First-principles data

Random vacancies on the Co sublattice of cobalt silicide (Co$_{2}$Si) (Pnma, #62) (3.1 per 100 lattice sites, i.e. 5% of the Co sublattice, ferromagnetic initialization) was studied in DFT (PBEsol), where its typical Si–Si NN distance equals 3.00 Å, its typical separation of Si from its nearest Co neighbour equals 2.25 Å and its typical Co–Co NN distance equals 2.45 Å.